Computed values

Task: estimate the MEAM (force field) result for the (110) surface plane of V8Co (space group I4/mmm) (thickness t = 6.2 Å).
Answer: specific surface energy 2.60 J/m^2

Q: What does HSE03 give for the point defect Hf_Nb in NbCoAl (space group I4mm) (1/9 substitution)?
A: The D(E) averaged from about 0.4 eV below to about 0.4 eV above E_F is 0.372 states/eV per atom, the spin polarization P close to the Fermi level is -11.05 %, the total spin magnetic moment of the cell is 15.06 μB and the largest local magnetic moment (spin contribution) is 1.738 μB.

Q: What does DFT-HSE06 give for the point defect Va_Bi⁰ (next to 8 Bi and 4 Ca) in Ca2InBi5 (space group I4/mmm) (32-atom supercell)?
A: The D(E) averaged from about 0.4 eV below to about 0.4 eV above E_F is 0.431 states/eV per atom.

Task: estimate the HSE06+D3 result for Sr2SeI2 (space group C2/m).
Answer: calculated band-gap energy 3.91 eV

Q: What does DFT-r2SCAN give for MnCo3Ga4 (space group P4/mmm) (remark: doubtful)?
A: The D(E) averaged from about 0.4 eV below to about 0.4 eV above E_F is 0.424 states/eV per atom, the spin polarization P close to the Fermi level is -7.06 % and the largest local magnetic moment (spin contribution) is 3.262 μB.

Task: estimate the r2SCAN+D3(BJ)-ATM result for the point defect Ti_Sc in ScZrRuIn (space group P4mm) (1/8 substitution).
Answer: calculated energy gap between occupied and unoccupied states 0.000 eV

Task: estimate the optPBE-vdW result for the point defect Ni_Si in Fe2Al3Si (space group Fd-3m) (1/4 substitution).
Answer: substitution energy E_sub 0.86 eV

Q: What does DFT-PBEsol give for the (10-10) surface plane of PtCu2 (space group P-3m1) (thickness t = 9.2 Å)?
A: The D(E) averaged from about 0.2 eV below to about 0.2 eV above E_F is 0.533 states/eV per atom.

Q: What does DFT-PBEsol give for Zr2BTe (space group P63/mmc)?
A: The C33 is 243.7 GPa, the C44 is 117.8 GPa, the VRH Poisson's ratio is 0.230, the polycrystalline P-wave velocity is 5.803 km s⁻¹, the transverse acoustic velocity v_T in polycrystalline form is 3.436 km s⁻¹ and the elastic Debye temperature θ_D is 426.8 K.

Q: What does DFT-PBEsol give for the (010) surface plane of IrGaGe2 (space group Cmcm) (thickness t = 12.8 Å)?
A: The specific surface energy is 0.96 J/m^2.

Q: What does MACE-MPA-0 (machine-learned potential) give for the point defect Si_P (next to 1 Al and 3 Ga) in Ga2AlBP4 (space group P3m1) (1/16 substitution)?
A: The substitution energy E_sub is 1.61 eV.

Task: estimate the DFT-HSE06 result for the point defect Va_Ni⁰ (site 2 of 2) in MgNi2IrO6 (space group R3) (40-atom supercell, elemental reference states) (remark: doubtful: it includes the strain energy of another functional's geometry).
Answer: E_form 5.97 eV

Task: estimate the DFT-r2SCAN result for the (11-20) surface plane of Ni3InBi (space group P-6m2) (thickness t = 8.5 Å).
Answer: specific surface energy 0.86 J/m^2

Task: estimate the DFT-PBEsol result for the (110) surface of RhPdZnAl (space group P4mm) (8.5 Å film).
Answer: D(E) averaged from about 0.2 eV below to about 0.2 eV above E_F 0.350 states/eV per atom

Task: estimate the DFT-r2SCAN result for the (11-20) surface plane of KNaCd2Sb2 (space group P-3m1) (thickness t = 7.2 Å).
Answer: VBM depth below vacuum 4.01 eV

Task: estimate the HISS+SOC result for the (11-20) surface of Ga3AlPSb3 (space group P3m1) (4.2 Å film).
Answer: calculated minimum vertical band gap 2.226 eV

Task: estimate the r2SCAN+D4 result for Cd4HgS3Te2 (space group Cm).
Answer: ΔE_f -0.62 eV/atom

Task: estimate the DFT-r2SCAN result for Fe5Ga (space group C2/m).
Answer: theoretical density 8.082 g/cm^3, nearest-neighbor distance averaged over all atoms 2.460 Å, lattice parameter along the a axis 8.591 Å, length of lattice vector b 4.078 Å, lattice constant c 5.015 Å and angle between the a and c axes of the conventional cell 125.3 °

Q: What does DFT-r2SCAN give for the (110) surface plane of Pd5Au4Bi (space group P4/mmm) (thickness t = 4.7 Å)?
A: The specific surface energy is 0.97 J/m^2.

Task: estimate the vdW-DF2 result for the point defect Au_Pt (site 3 of 4) in HfPt9Zn2 (space group P4/mmm) (1/18 substitution).
Answer: D(E) averaged from about 0.4 eV below to about 0.4 eV above E_F 0.777 states/eV per atom

Task: estimate the HISS result for the (100) surface of ScZr7 (space group Immm) (7.8 Å film).
Answer: work function 3.15 eV

Q: What does DD-r2SCANH give for the point defect Pt_Li in Li2Ba2ZrS5 (space group C2/m) (1/6 substitution) (remark: doubtful)?
A: The calculated widest DOS gap near the Fermi level E_F is 1.478 eV.

Q: What does DFT-r2SCAN give for titanium (space group P6/mmm)?
A: The D(E) averaged from about 0.4 eV below to about 0.4 eV above E_F is 1.030 states/eV per atom.

Task: estimate the DFT-r2SCAN result for Br substituting for P (site 2 of 2) in CdP2 (space group Pna21) (1 in 16).
Answer: lattice parameter along the a axis 10.27 Å, length of lattice vector b 5.328 Å, lattice constant c 5.298 Å, average nearest-neighbor distance at the 2-coordinate dopant site 2.658 Å and relative change in mean atomic volume 3.262 %

Q: What does mBEEF give for a neutral Sc vacancy in ScCu2Si2 (space group I4/mmm) (25-atom cell, from the pure elements) (remark: doubtful: it includes the strain energy of another functional's geometry)?
A: The E_form is 3.71 eV.

Q: What does PBEsol+SOC give for NpCo2Si2 (space group I4/mmm) (remark: not the ground state)?
A: The D(E) averaged from about 0.4 eV below to about 0.4 eV above E_F is 1.513 states/eV per atom, the largest local magnetic moment (spin contribution) is 2.829 μB and the largest orbital moment magnitude on any atom is 2.833 μB.

Q: What does DFT-HSE06 give for the point defect P_Te (site 2 of 7) in Ti2Mo2SeTe7 (space group P3m1) (1/21 substitution) (remark: doubtful: it includes the strain energy of another functional's geometry)?
A: The substitution energy E_sub is 0.66 eV.

Task: estimate the r2SCAN+SOC result for the (100) surface of InGa2As2Sb (space group I-4m2) (8.4 Å film) (remark: doubtful: it includes the strain energy of another functional's geometry).
Answer: specific surface energy 0.58 J/m^2

Task: estimate the DFT-r2SCAN result for the (11-20) surface plane of In4P2AsSb (space group P3m1) (thickness t = 10.7 Å).
Answer: specific surface energy 0.45 J/m^2

Task: estimate the DFT-PBEsol result for the point defect Mg_V in LiVSe2 (space group R3m) (1/7 substitution) (remark: doubtful: the cells may be in different spin or electronic states, so their differences needn't come from the stated change).
Answer: substitution energy E_sub 0.87 eV

Q: What does DFT-HSE06 give for AuAsO3 (space group C2/m)?
A: The electron band mass is 0.35 m_0.

Q: What does BEEF-vdW give for NaScAsPO7 (space group P1) (remark: doubtful: it includes the strain energy of another functional's geometry)?
A: The ΔE_f is -2.30 eV/atom.